DFT results

[PBE0-D3(BJ)//ωB97X-D3(BJ)] gaseous Se(NEt2)(OH), name: (diethylamido)(hydroxo)selenium (remark: not checked against measurements): ionization energy without geometry relaxation = 8.31 eV, adiabatic electron affinity E_ea = 0.34 eV, anion vertical detachment energy = 2.00 eV